β-Si3N4, Cd incorporated on the Si sublattice (Cd_Si), direction-averaged, q = -2, n_def = 1e20 cm⁻³, carrier-phonon scattering not included by r²SCAN + T-matrix and Boltzmann transport (remark: this method missed its lab check on dopants that give free carriers; the defect's scattering is probably a little low; this method makes the pure crystal's conductivity far too high) => additional thermal resistivity at room temperature 14 m K/kW